Calculated properties

Formula  Symmetry  Theory  Theoretical band gap [eV]
LiAuC2  P-6m2  r2SCAN meta-GGA  1.53